Simulation summary

HSE06 on r2SCAN geometries predicts that 4H-SiC:Ga (P63mc, [Ga] = 1.3×10²¹ cm⁻³, 2.78% of Si sites) (periodic array of neutral dopants, site beside 4 C (hexagonal), at the undoped r2SCAN lattice, site symmetry 3m, no spin-orbit coupling) (remark: not checked against measurements; another form is close in energy, and other methods may prefer it) has a free holes per dopant of 1.
r2SCAN meta-GGA predicts that heavily boron-doped 3C-SiC (F-43m, doping concentration 3.0×10²¹ cm⁻³, 6.25% Si-site substitution) (periodic array of neutral dopants, at the undoped r2SCAN lattice, no spin-orbit coupling) (remark: not checked against measurements) has a free holes per dopant of 1.
r2SCAN meta-GGA gives Ge (Fd-3m) with B on 0.463% of the Ge sites (2.0×10²⁰ cm⁻³) (periodic array of neutral dopants, at the undoped r2SCAN lattice, no spin-orbit coupling, conduction band edge taken at L) (remark: not checked against measurements) a free holes per dopant of 1.
TASK on r2SCAN geometries predicts that crystalline germanium (Fd-3m) with 8.1×10²⁰ cm⁻³ of indium impurities occupying 1.85% of the lattice sites (periodic array of neutral dopants, at the undoped r2SCAN lattice, no spin-orbit coupling, conduction band edge taken at L) (remark: not checked against measurements) has a free holes per dopant of 1.